DFT results

K4Cu3Cl10 in I4/mmm was studied in DFT-r2SCAN, where its enthalpy of formation equals -1.45 eV/atom.